DFT results

LAK + defect scattering theory run on Al4Ca (#139), point defect Cl_Ca (remark: not checked against measurements) finished: orientationally averaged specific residual resistivity (dilute limit) = 11.0 μΩ cm per at.%
PBEsol + defect scattering theory run on rhodium silicide (RhSi) (#198), off-center O on the Rh site (remark: not checked against measurements; only the initial slope, as a whole at.% may add far less) finished: specific residual resistivity (dilute limit) = 392 μΩ cm per at.%
RPBE + defect scattering theory run on nickel monoaluminide (NiAl) (#221), point defect N_i (remark: not checked against measurements) finished: specific residual resistivity (dilute limit) = 12.8 μΩ cm per at.%
LAK + defect scattering theory run on nickel disilicide (NiSi2) (#225), off-center H on the Si site (remark: not checked against measurements; the real crystal may never be dilute in its defects) finished: specific residual resistivity (dilute limit) = 12.7 μΩ cm per at.%
r2SCAN + defect scattering theory run on AuAl (#11), point defect Cl_i, cell with β = 92° (remark: not checked against measurements; a host atom left its site as it relaxed; may depend on the cell's size) finished: orientationally averaged specific residual resistivity (dilute limit) = 28.0 μΩ cm per at.%, dρ_0,a/dc (c → 0) = 37.4 μΩ cm per at.%, specific residual resistivity along the b axis (dilute limit) = 28.8 μΩ cm per at.%, c-axis residual resistivity per atomic percent in the dilute limit = 17.7 μΩ cm per at.%
LAK + defect scattering theory run on Al3Lu (#221), point defect Lu_i, having pushed one Al off its site (remark: not checked against measurements; less reliable, as a host atom has left its site; another form may be the real one) finished: specific residual resistivity (dilute limit) = 28.6 μΩ cm per at.%
r2SCAN + defect scattering theory run on niobium disilicide (NbSi2) (#180), off-center B on the Nb site (remark: not checked against measurements) finished: orientationally averaged specific residual resistivity (dilute limit) = 63.9 μΩ cm per at.%, dρ_0,a/dc (c → 0) = 77.9 μΩ cm per at.%, c-axis residual resistivity per atomic percent in the dilute limit = 36.1 μΩ cm per at.%
r2SCAN + defect scattering theory run on copper (Cu) (#225), point defect Os_Cu finished: specific residual resistivity (dilute limit) = 11.5 μΩ cm per at.%
r2SCAN + defect scattering theory run on Al3Ir (#194), point defect Ir_Al, the 2b Al site (remark: not checked against measurements; the lattice has imaginary phonons in one or more functionals) finished: orientationally averaged specific residual resistivity (dilute limit) = 115 μΩ cm per at.%, dρ_0,a/dc (c → 0) = 118 μΩ cm per at.%, c-axis residual resistivity per atomic percent in the dilute limit = 109 μΩ cm per at.%
PBEsol + defect scattering theory run on diplatinum silicide (Pt2Si) (#139), point defect Va_Si (remark: not checked against measurements; spin-orbit coupling would change it) finished: orientationally averaged specific residual resistivity (dilute limit) = 5.24 μΩ cm per at.%
RPBE + defect scattering theory run on tungsten (W) (#229), point defect Ti_W (remark: spin-orbit coupling would change it) finished: specific residual resistivity (dilute limit) = 1.15 μΩ cm per at.%
LAK + defect scattering theory run on TaSi2 (P6222), off-center O on Ta's site (remark: not checked against measurements) finished: orientationally averaged specific residual resistivity (dilute limit) = 72.8 μΩ cm per at.%
LAK + defect scattering theory run on tantalum trialuminide (Al3Ta) (#139), off-center Cl on the Al site, the 4d Al site, D022 structure (remark: not checked against measurements; only the initial slope, as a whole at.% may add far less; spin-orbit coupling would change it) finished: orientationally averaged specific residual resistivity (dilute limit) = 172 μΩ cm per at.%
LAK + defect scattering theory run on ruthenium monosilicide (RuSi) (#221), off-center H on the Ru site (remark: not checked against measurements) finished: specific residual resistivity (dilute limit) = 3.91 μΩ cm per at.%
RPBE + defect scattering theory run on tungsten disilicide (WSi2) (#139), point defect O_i (remark: not checked against measurements; only the initial slope, as a whole at.% may add far less) finished: orientationally averaged specific residual resistivity (dilute limit) = 34.0 μΩ cm per at.%
LAK + defect scattering theory run on Zr4Al3 (#191), point defect N_i (remark: not checked against measurements) finished: orientationally averaged specific residual resistivity (dilute limit) = 34.9 μΩ cm per at.%
r2SCAN + defect scattering theory run on CuAl (#12), point defect Co_Cu, the 2a Cu site, cell with β = 125° (remark: not checked against measurements) finished: orientationally averaged specific residual resistivity (dilute limit) = 5.12 μΩ cm per at.%, dρ_0,a/dc (c → 0) = 7.73 μΩ cm per at.%, specific residual resistivity along the b axis (dilute limit) = 3.33 μΩ cm per at.%, c-axis residual resistivity per atomic percent in the dilute limit = 4.88 μΩ cm per at.%
RPBE + defect scattering theory run on ruthenium (Ru) (#194), vanadium at a substitutional site finished: orientationally averaged specific residual resistivity (dilute limit) = 2.21 μΩ cm per at.%
r2SCAN + defect scattering theory run on Al5W (P6322), W on Al's site, the 6g Al site (remark: not checked against measurements; only the initial slope, as a whole at.% may add far less) finished: orientationally averaged specific residual resistivity (dilute limit) = 82.7 μΩ cm per at.%, dρ_0,a/dc (c → 0) = 75.5 μΩ cm per at.%, c-axis residual resistivity per atomic percent in the dilute limit = 97.1 μΩ cm per at.%
r2SCAN + defect scattering theory run on cobalt disilicide (CoSi2) (#225), point defect W_i (remark: not checked against measurements) finished: specific residual resistivity (dilute limit) = 13.4 μΩ cm per at.%
LAK + defect scattering theory run on ZrAl (#63), point defect Zr_Al (remark: not checked against measurements) finished: orientationally averaged specific residual resistivity (dilute limit) = 38.9 μΩ cm per at.%
PBEsol + defect scattering theory run on ruthenium aluminide (RuAl) (#221), point defect Co_Al (remark: not checked against measurements; it's magnetic in only some functionals) finished: specific residual resistivity (dilute limit) = 7.38 μΩ cm per at.%
PBEsol + defect scattering theory run on Ni5Al3 (Cmmm), interstitial N, with the a axis shorter than b (remark: not checked against measurements) finished: orientationally averaged specific residual resistivity (dilute limit) = 26.1 μΩ cm per at.%
r2SCAN + defect scattering theory run on hafnium monosilicide (HfSi) (#62), point defect Si_i (remark: not checked against measurements; only the initial slope, as a whole at.% may add far less; spin-orbit coupling would change it) finished: orientationally averaged specific residual resistivity (dilute limit) = 90.5 μΩ cm per at.%, dρ_0,a/dc (c → 0) = 94.0 μΩ cm per at.%, specific residual resistivity along the b axis (dilute limit) = 91.9 μΩ cm per at.%, c-axis residual resistivity per atomic percent in the dilute limit = 85.5 μΩ cm per at.%